Calculated properties

Crystal & Symmetry & Case & Functional & Density of states within about 0.2 eV of the Fermi energy [states/eV per atom] & Spin polarisation in the vicinity of the Fermi level [%] & Maximum atom-resolved spin moment [μ_B] \\
\hline
hexagonal MnVN2Br2 & P-6m2 & +1.5% biaxial strain in the (0001) plane, other dimensions held & DFT (LDA) & 0.501 & 23.02 & 4.146 \\